DFT results

r2SCAN+rVV10 run on TaTe3 (space group P2_1/m) finished: DOS(EF) (with SOC) = 0.18 per eV per atom
DFT (r2SCAN) run on V3WRh6 (space group P2_1/m) finished: DOS(EF) (with SOC) = 0.80 per eV per atom, cohesive energy per atom with spin-orbit coupling (SOC) = 5.64 eV per atom
DFT (r2SCAN) run on Sc5Fe2Te2 (space group Cmcm) finished: DOS(EF) (with SOC) = 0.43 per eV per atom
r2SCAN+rVV10 run on Ba2GaZrTe5 (space group Cmc2_1) finished: DOS(EF) (with SOC) = 0.32 per eV per atom
DFT (r2SCAN) run on CaPt2Zn2 (space group I4/mmm) finished: DOS(EF) (with SOC) = 0.27 per eV per atom, cohesive energy per atom with spin-orbit coupling (SOC) = 3.80 eV per atom
DFT (r2SCAN) run on Co4IrAl5 (space group P4/mmm) finished: DOS(EF) (with SOC) = 0.24 per eV per atom, cohesive energy per atom with spin-orbit coupling (SOC) = 4.92 eV per atom
DFT (r2SCAN) run on ZrPd4Au7 (space group P-1) finished: DOS(EF) (with SOC) = 0.37 per eV per atom
DFT (r2SCAN) run on Nb2WAu (space group Cmmm) finished: DOS(EF) (with SOC) = 0.59 per eV per atom
DFT (r2SCAN) run on Hf3Ru5B2 (space group P4/mbm) finished: DOS(EF) (with SOC) = 0.59 per eV per atom, cohesive energy per atom with spin-orbit coupling (SOC) = 6.83 eV per atom
DFT (r2SCAN) run on Mg4PbSi (space group P4/mmm) finished: DOS(EF) (with SOC) = 0.04 per eV per atom
r2SCAN+rVV10 run on CaHfBi (space group P4/nmm) finished: DOS(EF) (with SOC) = 0.29 per eV per atom
DFT (r2SCAN) run on Ba2CuAu4Ga3 (space group P-4m2) finished: DOS(EF) (with SOC) = 0.50 per eV per atom
DFT (r2SCAN) run on CoIr4Ga5 (space group P4/mmm) finished: DOS(EF) (with SOC) = 0.19 per eV per atom
DFT (r2SCAN) run on Th2AlSi2 (space group Immm) finished: DOS(EF) (with SOC) = 0.49 per eV per atom
DFT (r2SCAN) run on LaAuGa5 (space group P4/mmm) finished: DOS(EF) (with SOC) = 0.38 per eV per atom
r2SCAN+rVV10 run on Ba2AuAs3 (space group Fmmm) finished: DOS(EF) (with SOC) = 0.32 per eV per atom